Computed values

When inverse Heusler Fe2CoSi (under biaxial strain of +0.75% in the (001) plane) is calculated with PBEsol+DMFT, the maximum dynamically screened moment of a d shell in the paramagnetic state is 2.423 μB and the largest instantaneous d-shell moment m_inst is 2.663 μB. When NbS2F2 [P-1] is calculated with TASK, the conduction-band effective mass is 2.77 m_e. When mercury zinc selenide (Hg3ZnSe4) [R3m, no. 160] is calculated with SG4, the atomic volume is 27.3 Å³/atom. We ran MACE-MPA-0 (machine-learned potential) on HfNbAg [P4/nmm] and found that its elastic constant C44 is 56.17 GPa, its Poisson's ratio (Voigt–Reuss–Hill average) is 0.331, its speed of sound (longitudinal, polycrystalline) is 4.090 km/s, its speed of sound (shear waves, polycrystal) is 2.056 km/s and its Debye temperature (elastic) is 256.6 K. When cubic calcium hexafluorozirconate [Fm-3m, no. 225] is calculated with DD-r²SCANH, the theoretical energy gap is 13.70 eV. We ran evGW@r²SCAN on BiSbSSe2 [P3m1, no. 156] and found that its theoretical energy gap is 0.71 eV. When Sn2GeSiO6 [R3, no. 146] is calculated with r²SCAN+rVV10, the atomic volume is 13.9 Å³/atom. When the Co-Pd-Mn compound Co3PdMn4 [Im-3m, no. 229] is calculated with PBEsol, the lowest optical phonon frequency at Γ (imaginary shown as negative) is 140.7 1/cm. We ran PBEsol on barium lanthanum tantalum oxide (Ba2LaTaO6) [R-3, no. 148] (under biaxial strain of -1% in the (0001) plane) and found that its lowest optical phonon frequency at Γ (imaginary shown as negative) is -38.04 1/cm, its average high-frequency dielectric constant is 4.736, its mean long-wavelength refractive index is 2.176 and its linear birefringence (e-ray index minus o-ray index) is -0.029. When cadmium aluminum indium oxide (Cd2Al3InO8) [R-3m, no. 166] is calculated with r2SCAN, the crystal density is 5.795 g/cm3, the average nearest-neighbor distance is 1.981 Å, the a is 5.938 Å, the lattice parameter c is 15.44 Å, the mean bond length at the Al site for 6-fold coordination is 1.944 Å and the mean bond length at the In site for 6-fold coordination is 2.157 Å. We ran PBEsol on potassium cadmium tin sulfide (K2CdSnS4) [I-42m, no. 121] and found that its K0 is 26 GPa. We ran PBEsol on the Mg-Cd-In-Bi compound MgCdInBi [Pmmm, no. 47] (-1.6% [001] uniaxial strain) and found that its lowest optical phonon frequency at Γ (imaginary shown as negative) is 12.58 1/cm. When Fe3CoMn2 [P4/mmm] is calculated with LDA (remark: doubtful), the atomic volume is 9.8 Å³/atom. We ran r²SCAN+D3(BJ) on hafnium triselenide [P21/m, no. 11] (under +0.75% shear between [100] and [010]) and found that its lowest optical phonon frequency at Γ (imaginary shown as negative) is 49.40 1/cm. When palmierite-type strontium orthovanadate is calculated with PBEsol (remark: without LO-TO splitting), the highest-frequency Γ mode without LO–TO splitting is 889 1/cm. When W3SnS6Se2 [P3m1, no. 156] is calculated with rVV10, the lowest optical phonon frequency at Γ (imaginary shown as negative) is 11.71 1/cm.